Calculated properties

formula  space group  theory  computed direct gap E_g,dir [eV]  measured
PtS  P42/mmc  DFT-LDA  0.333  band gap 0.64 eV (tetragonal, B17, polycrystal, thermal gap, p-type)